r2SCAN+rVV10 gives Cs₃In₂Cl₇ (space group I4/mmm) an imaginary dielectric function ε_2 (interband only) at 3 eV of 0.00 and an imaginary dielectric function ε_2 (interband only) at 5 eV of 1.4. r2SCAN meta-GGA gives LaCu₃ (space group Pmmn) an imaginary dielectric function ε_2 (interband only) at 0.5 eV of 79, an imaginary dielectric function ε_2 (interband only) at 0.75 eV of 69, an imaginary dielectric function ε_2 (interband only) at 1 eV of 49, an imaginary dielectric function ε_2 (interband only) at 1.25 eV of 33, an imaginary dielectric function ε_2 (interband only) at 1.5 eV of 24 and an imaginary dielectric function ε_2 (interband only) at 2 eV of 12. r2SCAN meta-GGA predicts that LaCr₄N₄ (space group I4/m) has an imaginary dielectric function ε_2 (interband only) at 0.5 eV of 2.2, an imaginary dielectric function ε_2 (interband only) at 0.75 eV of 10, an imaginary dielectric function ε_2 (interband only) at 1 eV of 20, an imaginary dielectric function ε_2 (interband only) at 1.25 eV of 24, an imaginary dielectric function ε_2 (interband only) at 1.5 eV of 20 and an imaginary dielectric function ε_2 (interband only) at 2 eV of 16. r2SCAN meta-GGA gives YAuGa (space group P6̄m2) an imaginary dielectric function ε_2 (interband only) at 0.5 eV of 23, an imaginary dielectric function ε_2 (interband only) at 0.75 eV of 36, an imaginary dielectric function ε_2 (interband only) at 1 eV of 39, an imaginary dielectric function ε_2 (interband only) at 1.25 eV of 29, an imaginary dielectric function ε_2 (interband only) at 1.5 eV of 17 and an imaginary dielectric function ε_2 (interband only) at 2 eV of 19.